{"compound": "Zn2MnTa2O8", "space_group": "C2/c", "method": "r2SCAN+U", "gap slope with pressure [meV/GPa]": -37.0, "calculated gap slope with log volume [eV]": 5.30, "calculated least direct gap slope with log volume [eV]": 5.59, "log moment slope with log volume": 0.10, "hydrostatic bulk modulus [GPa]": 143}